| Formula | System | Functional | Remark | Ionization potential (IP) [eV] |
|---|---|---|---|---|
| tin monoxide | 2D form, εyy = +4%, other strain components zero, y in-plane and ⊥ shortest lattice vector | HSE06@PBE | - | 6.0 |
| Sb2STe2 | 2D form, isotropic in-plane strain of +1.2% | PBE0@PBE | - | 6.0 |
| titanium dibromide | 2D form | hybrid DFT (HSE06) | - | 4.9 |
| RuNiCl6 | 2D form | DFT (PBE) | - | 6.3 |
| bismuth sulfide | 2D form, isotropic in-plane strain of +2% | DFT-LDA | - | 6.0 |
| WMoSe4 | 2D form, -0.75% in-plane uniaxial strain perpendicular to the shortest lattice vector | DFT (PBE) | - | 5.2 |
| Pb2Sn2I7Br | 2D form, isotropic in-plane strain of +1% | DFT (r2SCAN) | doubtful | 6.3 |
| Ge2SSe | 2D form | optB88-vdW | - | 4.9 |
| antimony trisulfide | 2D form, +2% in-plane uniaxial strain perpendicular to the shortest lattice vector | hybrid DFT (HSE06) | - | 5.8 |
| indium monosulfide | 2D form, +1.5% in-plane uniaxial strain perpendicular to the shortest lattice vector | DFT (r2SCAN) | - | 6.6 |
| MoSeTe | sheet | hybrid DFT (HSE06) | doubtful | 5.1 |
| Pt2ZrTiS8 | 2D form, constrained to the Hf2ZrTiS8 lattice | DFT (PBE) | - | 6.3 |
| W2SeTe3 | 2D form | HSE06@PBE | doubtful | 5.0 |
| bismuth selenide | 2D form | DFT (PBE) | - | 6.0 |
| WMoS4 | 2D form, constrained to the WMoSe4 lattice | DFT (PBEsol) | - | 5.6 |
| GeSe | sheet, +1% biaxial strain in its plane | DFT (PBEsol) | - | 4.4 |